Simulation summary

| crystal | space group | method | result |
|---|---|---|---|
| ScSbO4 | C2/c | r2SCAN | formation energy relative to the convex hull 69 meV per atom; atomization energy per atom 5.48 eV per atom; ρ 5.69 g cm⁻³; ΔEf with SOC -2.480 eV per atom |
| monoclinic Rh₃Bi₂Te₂ | P2₁/c | r2SCAN | DOS at EF 0.76 per eV per atom |